Computed values

orthorhombic HfV2C2 (Immm)
functional: GGA-PBEsol
remark: doubtful: it relaxed to a cell whose proportions differ from the given one's by over 8%
average DOS within approximately ±0.4 eV of the Fermi level: 0.380 states/eV per atom

Pd6CuAu2Zn3 (Cmmm), at 20 GPa
functional: HSEsol
average DOS within approximately ±0.4 eV of the Fermi level: 0.181 states/eV per atom

rhombohedral Mg2ScWO6 (R3)
functional: r²SCAN+D3(BJ)-ATM
average DOS within approximately ±0.4 eV of the Fermi level: 0.551 states/eV per atom

monoclinic Pt2CoNiCu2Al4 (Cm)
functional: GGA-PBEsol
average DOS within approximately ±0.4 eV of the Fermi level: 0.564 states/eV per atom
G_VRH: 51.54 GPa
Hill-averaged Young's modulus: 139.4 GPa
maximum zone-centre phonon frequency ω_max of the modelled cell: 401.8 1/cm
ΔH_mix relative to PtNiCuAl2 (P3m1) and PtCoCuAl2 (P3m1): 0.422 meV per atom
Poisson's ratio (Voigt–Reuss–Hill average): 0.352

orthorhombic Pt3Ge2 (Cmcm)
functional: HISS
average DOS within approximately ±0.4 eV of the Fermi level: 0.286 states/eV per atom

B2 YAg
functional: LDA
average DOS within approximately ±0.4 eV of the Fermi level: 0.831 states/eV per atom

Ba3Mn2S6 (I4/mmm)
functional: r²SCAN
average DOS within approximately ±0.4 eV of the Fermi level: 0.326 states/eV per atom
spin polarisation of the electronic states near the Fermi level: 70.50 %
largest on-site spin moment: 3.823 μ_B

orthorhombic MgCd2Pd3Zn2 (Immm)
functional: r²SCAN
average DOS within approximately ±0.4 eV of the Fermi level: 0.261 states/eV per atom
maximum zone-centre phonon frequency ω_max of the modelled cell: 261.7 1/cm
ΔH_mix relative to Mg3Pd3Zn2 (Immm) and Cd3Pd3Zn2 (Immm): 1.180 meV per atom

tetragonal Ca10CuAg (I4/mmm), biaxially strained by +1.2% in the (110) plane
functional: HISS
average DOS within approximately ±0.4 eV of the Fermi level: 0.789 states/eV per atom
E_strain: 1.652 meV per atom
mean in-plane normal stress in the tension-positive convention: 0.518 GPa

trigonal Pt5Se6Te4 (P3m1), uniaxially strained by +0.75% along [11-20]
functional: HSE06+D3(BJ)
average DOS within approximately ±0.4 eV of the Fermi level: 0.240 states/eV per atom
E_strain: 0.513 meV per atom
stress along the uniaxial loading direction (positive for tension): 1.081 GPa

δ-TiN
functional: HSE
average DOS within approximately ±0.4 eV of the Fermi level: 0.321 states/eV per atom

trigonal TiMo3S6Te2 (P3m1), biaxially strained by +3% in the (0001) plane
functional: r²SCAN-L
average DOS within approximately ±0.4 eV of the Fermi level: 0.241 states/eV per atom

VMo3S2Se6 (P3m1)
functional: LDA
average DOS within approximately ±0.4 eV of the Fermi level: 0.219 states/eV per atom
spin polarisation of the electronic states near the Fermi level: -2.90 %
largest on-site spin moment: 0.400 μ_B

rhombohedral Cd3HgSb4As4 (R3m), (0001) in-plane biaxial strain of +4.5%, no out-of-plane cell relaxation
functional: HSE
average DOS within approximately ±0.4 eV of the Fermi level: 0.298 states/eV per atom
mean in-plane normal stress in the tension-positive convention: 2.316 GPa

rhombohedral NbO2 (R3m)
functional: r²SCAN+D3(BJ)
average DOS within approximately ±0.4 eV of the Fermi level: 0.597 states/eV per atom

VAu2 (Cmcm)
functional: WC
average DOS within approximately ±0.4 eV of the Fermi level: 0.895 states/eV per atom
largest on-site spin moment: 2.010 μ_B

Mn3PtAs (P-4m2)
functional: TM
remark: doubtful: the cell isn't fully relaxed
average DOS within approximately ±0.4 eV of the Fermi level: 0.612 states/eV per atom
largest on-site spin moment: 3.617 μ_B

tetragonal Ga2SbTe4 (I4/m)
functional: LDA
average DOS within approximately ±0.4 eV of the Fermi level: 0.529 states/eV per atom

monoclinic Pb3Si2Ge (Cm)
functional: SCAN
average DOS within approximately ±0.4 eV of the Fermi level: 0.108 states/eV per atom

orthorhombic Ge2Si5C (Amm2)
functional: LDA
average DOS within approximately ±0.4 eV of the Fermi level: 0.096 states/eV per atom

MgScAg4 (F-43m)
functional: r²SCAN-L
average DOS within approximately ±0.4 eV of the Fermi level: 0.537 states/eV per atom

monoclinic HfPb2 (P2_1/m)
functional: GGA-PBEsol
average DOS within approximately ±0.4 eV of the Fermi level: 0.473 states/eV per atom
maximum zone-centre phonon frequency ω_max of the modelled cell: 138.1 1/cm

orthorhombic Ba2HfTiRh2P4 (C222)
functional: HSE12
average DOS within approximately ±0.4 eV of the Fermi level: 0.282 states/eV per atom
maximum zone-centre phonon frequency ω_max of the modelled cell: 368.1 1/cm
ΔH_mix relative to BaTiRhP2 (I-4m2) and BaHfRhP2 (I-4m2): 7.093 meV per atom

CuPb2As3 (Cc), +3% biaxial strain in the (010) plane, other dimensions held
functional: HSE
average DOS within approximately ±0.4 eV of the Fermi level: 0.149 states/eV per atom
E_strain: 18.29 meV per atom
mean in-plane normal stress in the tension-positive convention: 3.327 GPa

orthorhombic Hf3ZrV4Sn4 (Amm2)
functional: r²SCAN
average DOS within approximately ±0.4 eV of the Fermi level: 0.630 states/eV per atom
maximum zone-centre phonon frequency ω_max of the modelled cell: 279.3 1/cm

BaCaV2Ni2Sb4 (C222)
functional: r²SCAN
average DOS within approximately ±0.4 eV of the Fermi level: 0.561 states/eV per atom
spin polarisation of the electronic states near the Fermi level: 17.78 %
maximum zone-centre phonon frequency ω_max of the modelled cell: 271.3 1/cm
largest on-site spin moment: 2.069 μ_B
ΔH_mix relative to BaVNiSb2 (I-4m2) and CaVNiSb2 (I-4m2): 19.69 meV per atom

monoclinic Sr2Ir2ZnCd3 (Pm)
functional: r²SCAN
average DOS within approximately ±0.4 eV of the Fermi level: 0.470 states/eV per atom
maximum zone-centre phonon frequency ω_max of the modelled cell: 198.9 1/cm
ΔH_mix relative to SrIrZn2 (R3m) and SrIrCd2 (R3m): 1.494 meV per atom

Hf2TaSn (Ama2)
functional: r²SCAN
average DOS within approximately ±0.4 eV of the Fermi level: 1.078 states/eV per atom
maximum zone-centre phonon frequency ω_max of the modelled cell: 210.8 1/cm
ΔH_mix relative to Hf3Sn (Pm-3n) and Ta3Sn (Pm-3n): 46.63 meV per atom

monoclinic SnGe3S2Se6 (Pm)
functional: rVV10
average DOS within approximately ±0.4 eV of the Fermi level: 0.412 states/eV per atom
ΔH_mix relative to Sn2SSe3 (Pmn21) and Ge2SSe3 (Pmn21): 17.36 meV per atom

YNbSe4 (C2/c), -2% biaxial strain in the (010) plane
functional: r²SCAN+SOC
average DOS within approximately ±0.4 eV of the Fermi level: 0.086 states/eV per atom

trigonal Hf2ZrPbSe8 (P3m1)
functional: rVV10
average DOS within approximately ±0.4 eV of the Fermi level: 0.225 states/eV per atom
G_VRH: 15.71 GPa
Hill-averaged Young's modulus: 40.80 GPa
stiffness matrix element C11: 95.04 GPa
stiffness matrix element C12: 26.06 GPa
stiffness matrix element C13: 13.86 GPa

Nb4Si3GeSe4 (I-42m)
functional: rVV10
average DOS within approximately ±0.4 eV of the Fermi level: 0.470 states/eV per atom